Simulation summary

Sr5Ca3Ru2N8 (P1); SevenNet-0 (machine-learned potential) (remark: doubtful: the cell and its end members may not have kept one structure); energy of mixing from Ca4RuN4 and Sr4RuN4 in the P-1 structure -4.757 meV/atom